DFT results

RhPt6Cu (space group C2/m)
functional: r2SCAN
average Bader charge of Rh: 0.29 e
average Bader charge of Pt: -0.13 e
average Bader charge of Cu: 0.47 e